magnesium telluride (R-3m), two-dimensional crystal, 3 layers by r2SCAN+D3(BJ) -> ionization energy 5.88 eV
LiMgCl2Br (P21/m), (001) surface, 9.0 Å film by SG4 -> ionization energy 7.66 eV
Mg2TaN3 (C2/m), (010) slab, 9.2 Å film by optPBE-vdW -> ionization energy 4.74 eV
CaCoTeO5 (C2/c), (110) surface, 10.1 Å film by HSE06 -> ionization energy 6.13 eV
Al4PAsSb2 (P3m1), (11-20) slab, 10.3 Å film by optB88-vdW -> ionization energy 5.08 eV
Ba4N2HBr (R-3m), (11-20) slab, 6.0 Å film by r2SCAN -> ionization energy 2.35 eV
Cd4ZnS3Se2 (Cm), (010) slab, 6.2 Å film by r2SCAN -> ionization energy 6.02 eV
Hf5S8Se2, sheet by HSE06 -> ionization energy 6.74 eV
CsClF6 (R-3m), (11-20) surface, 8.6 Å film by PBEsol+D3 -> ionization energy 7.36 eV
Sn4GeS5Se5, neutral Se-on-S antisite (site 4 of 5) in a sheet, 30-atom cell by LDA (remark: doubtful) -> ionization energy 6.43 eV
Li2HfBr6 (P-31m), two-dimensional crystal, 1 layer by rev-vdW-DF2 -> ionization energy 7.38 eV
sodium monophosphide, thin (001)-oriented layer, about 10 Å thick by HSE06 -> ionization energy 2.95 eV
Ga2AlNAs2 (Cm), (010) slab, 5.6 Å film by vdW-DF -> ionization energy 5.20 eV
In2S2Se (R-3m), sheet, 1 layer by r2SCAN+D3(BJ) -> ionization energy 6.89 eV
cesium nickel bromide (P63/mmc), (11-20) slab, 7.4 Å film by LDA -> ionization energy 5.15 eV
GeTe, Se substituting for Te in a sheet, 25% Se by LDA (remark: doubtful) -> ionization energy 5.40 eV
Be2Zn3Se5 (R3m), (11-20) slab, 3.8 Å film by PBEsol -> ionization energy 6.01 eV
BaBi2O4 (C2/m), sheet, 1 layer by r2SCAN+D3(BJ) -> ionization energy 4.99 eV
Ga3As2Sb (Cmc21), (110) slab, 12.1 Å film by LDA -> ionization energy 5.05 eV
HgZnS2 (Pna21), (010) slab, 11.9 Å film by PBEsol -> ionization energy 5.85 eV
V2Cr2GaSe8 (Imm2), (110) slab, 5.0 Å film by PBEsol -> ionization energy 5.15 eV
SnTeS4 (Pmn21), two-dimensional crystal, 3 layers by TPSS -> ionization energy 5.93 eV
Cs4RuO4 (I4/m), (100) slab, 17.0 Å film by WC (remark: not the ground state) -> ionization energy 0.75 eV
cobalt(II) fluorosulfate (P-3), two-dimensional crystal, 2 layers by HSE06 -> ionization energy 8.21 eV